DFT results

Within r2SCAN on r2SCAN+rVV10 geometries, a C atom (in C9H24N3Zr; bonded to 2 H, N and C; one of 3 alike) of the adsorbed product of the step O-H* + Zr(NEtMe)4 → O-Zr(NEtMe)3* + HNEtMe on amorphous Ta2O5 with 4.7 OH per nm² (coverage 0.79 per nm²) (remark: one small patch, and a learned potential made the glass; the surface is metastable, as it has a lower form; the product may have lower forms) is found to have a Bader charge on C in the ground state of 0.37 e, a q_Bader(C) with the core hole (hole charge included) of -0.76 e, a ΔN_Bader of the adsorbate (core-hole state minus ground state, overestimates charge transfer) of 0.10 and a CLS_max − CLS_min for C 1s over like atoms (initial state) of 0.15 eV. The point defect Cl(As) in cubic BAs (charge +2, defect conc. 1E20 cm-3, w/o free-carrier scattering) was studied in r2SCAN + T-matrix and Boltzmann transport (remark: this method missed its lab check on dopants that give free carriers; rough, as an atom is too loosely held to be harmonic), where its ⟨τ_ph-def⁻¹⟩ at 1.5 THz equals 18 ns⁻¹, its ⟨τ_ph-def⁻¹⟩ at 2 THz equals 92 ns⁻¹, its ⟨τ_ph-def⁻¹⟩ at 3 THz equals 90 ns⁻¹, its ⟨τ_ph-def⁻¹⟩ at 4 THz equals 31 ns⁻¹, its ⟨τ_ph-def⁻¹⟩ at 6 THz equals 55 ns⁻¹ and its ⟨τ_ph-def⁻¹⟩ at 8 THz equals 69 ns⁻¹. Within rev-vdW-DF2//r2SCAN+rVV10, the reaction NMe2* → NMe* + CH3* (ligand's decomposition on a metal; following HNMe2 → NMe2* + H) on W(110) clean surface (1.13 nm² slab cell) (remark: not checked against measurements) is found to have a reaction energy ΔE of -1.39 eV and a reaction energy to the product, at the best site found of -1.52 eV. Within rev-vdW-DF2, splitting of Ru(CO)4* into co-products Ru(CO)3* and CO* on the (0001) face of ruthenium (remark: this method missed its lab check; a ligand is bound by another atom than usual; it probably has a faster way to split; an earlier saddle may be higher) is found to have an activation energy from the adsorbed reactant of 0.24 eV. A Zn atom (bonded to 4 O; 3.88 Å from the defect) at interstitial H (charge -1; as H on metal; nearest metals Zn at 1.6 Å, In at 2.0 Å, In at 2.7 Å, Zn at 2.7 Å and Zn at 2.8 Å) in amorphous In-Zn mixed oxide with a molar In-to-Zn ratio of 1:1 was studied in LAK on r2SCAN geometries (remark: such values missed their lab check; a learned potential made the glass; usually not the lowest form at this charge; includes a lasting rearrangement of the glass), where its C_Q (e²qQ/h) of ⁶⁷Zn equals 26.9 MHz. Within r2SCAN+rVV10, a carbon dangling bond with three silicon back bonds near the interface between SiO2 and the polar surfaces of 4H-SiC (0.8 Å into the 4H-SiC from interface 2, the C face, (000-1), of 4H-SiC against SiO2, total charge 0, reaction: C• + H2S → C-SH + H) (remark: one path at one site in one model; the bonds that change differ from those named; the end is hardly a minimum; not checked against measurements) is found to have a reverse energy barrier of 0.00 eV and a ΔE_rxn of 2.27 eV. Within RPBE//rev-vdW-DF2, SiH3Cl on the Si-terminated (10-12) surface of NbSi2 precovered with 9.1 Cl/nm² (simulation cell of 1.53 nm² in the surface plane) (remark: the same calculation in rev-vdW-DF2 missed its lab check on clean surfaces; the surface itself rearranges; the layer rearranges into a lower form than its reference; an adsorbed state may be short-lived; the layer has a lower arrangement that the search missed; the search may have missed a lower arrangement of the layer; may include a further rebuilding of the surface) is found to have a surface binding energy of the adsorbate, E_b (negative if bound) of 0.16 eV. Nitrogen vacancies in InN (defect charge of +1) was studied in r2SCAN (remark: a lower structure may have been missed; this charge state may not be the stable one), where its radial distance r from the vacancy site to each of the 3 nearest In atoms equals 2.14 angstrom and its distance from the vacancy site to the 4th closest In atom equals 2.19 angstrom. Al2O3/In0.5Ga0.5As(110) interface with a nearby indium vacancy (7.0 Å into the In0.5Ga0.5As from interface 2, lower (110) In0.5Ga0.5As surface against Al2O3, 4 As nearest neighbours) was studied in HSE06 (remark: one site in one model; this method missed its lab check), where its disproportionation energy U_eff for 2 D^q → D^(q+1) + D^(q−1), q = -1 equals 0.14 eV and its disproportionation energy U_eff for 2 D^q → D^(q+1) + D^(q−1), q = -2 equals 0.13 eV. Ag on Al's site in Ga3AlP4 [P-43m] (an ordered alloy) was studied in HSE06 (remark: less sure for a partly filled d or f shell), where its (0/-) thermodynamic transition level above the valence band edge equals 0.50 eV, its (0/-) thermodynamic transition level below the conduction band edge equals 1.79 eV, its (-/2-) thermodynamic transition level above the valence band edge equals 0.92 eV and its (-/2-) thermodynamic transition level below the conduction band edge equals 1.37 eV. An In atom (neighbours O at 2.03, 2.19, 2.24, 2.31 and 2.39 Å; nearest metal Ga at 3.26 Å; 1.79 Å from the defect) at an O vacancy with one H 4.0 Å away (charge 0; as H on metal; the missing O was bonded to 3 In and 1 Ga; the metals nearest to the vacant site are In at 1.8 Å, In at 1.9 Å, In at 2.5 Å, In at 3.3 Å and In at 3.4 Å) in amorphous In-Ga-Zn oxide (In:Ga:Zn = 4:1:1) was studied in HSE06 on r2SCAN geometries (remark: a learned potential made the glass; it may ionize in a larger cell; this form is never the stable one in HSE06), where its site-projected s spin magnetisation (PAW sphere) equals 0.061 electrons, its atomic p spin population (PAW sphere) equals 0.041 electrons and its local d spin magnetization in the PAW sphere equals 0.008 electrons. the reaction NiCl2* + Si* → NiCl* + SiCl* on Ni/Si-terminated NiSi(010) (axes b < a < c) was studied in optB88-vdW//rev-vdW-DF2 (remark: the same calculation in rev-vdW-DF2 missed its lab check; the barrier may be too low, as DFT didn't follow the whole path), where its activation energy E_a (reference: reactants adsorbed separately) equals 0.25 eV. Within PBEsol + non-self-consistent spin-orbit coupling on rescaled r2SCAN geometries, a suspended (100)-oriented film, 0.8 nm in thickness, of AuAl2 [Fm-3m] (5 atomic planes, both outermost planes Al, [001] transport at 300 K) (remark: not checked against measurements) is found to have a ballistic-limit G/W of 7.66 G₀/nm, a ballistic conductance normalised to cross-sectional area of 0.742 ×10¹⁵ S/m², a ballistic conductance per unit area relative to bulk of 1.12 and a relative conductivity σ/σ_bulk (constant-τ approximation, same τ for both) of 0.721. one fluorine atom on free-standing single-layer hexagonal BN containing a single nitrogen vacancy (relaxed defect not equivalent on both faces, the upper face chosen by convention) was studied in r2SCAN+rVV10 (remark: r2SCAN+rVV10 missed the one such barrier measured; only between two bound sites, not for getting free; leaving the opening costs more), where its barrier for passage through the layer for an atom arriving from above, measured from where it lands equals 3.39 eV and its permeation barrier from below, referenced to the landing site equals 3.39 eV. the elementary step HfBr4* + H* → HfBr3* + HBr* on HfSi(210) with Si termination (b < c < a setting) was studied in harmonic transition-state theory on RPBE//rev-vdW-DF2 (remark: the saddle is only one stage's, and another may be higher; DFT didn't follow the whole path), where its log10 k_fwd (s⁻¹ per site, unit coverages) at 200 °C equals -6.7, its log10 k_fwd (s⁻¹ per site, unit coverages) at 300 °C equals -3.1, its log10 k_fwd (s⁻¹ per site, unit coverages) at 400 °C equals -0.6 and its common logarithm of the rate constant of the back reaction in s⁻¹ per site, at 300 °C and unit coverages equals 6.4. Within rev-vdW-DF2 on r2SCAN+rVV10 geometries, one H2 molecule in As2Se3 (amorphous) (remark: not checked against measurements; a learned potential made the glass; in some cells a lower path may be missing, or the top is approximate, as no saddle converged) is found to have an overall permeation barrier along the optimal minimum-energy path (MEP) through the glass, referenced to the isolated gas species (5-cell median) of 0.45 eV and a migration barrier from the lowest-energy site to the highest saddle point on the most favorable path through the glass, median across 5 simulation cells of 0.53 eV.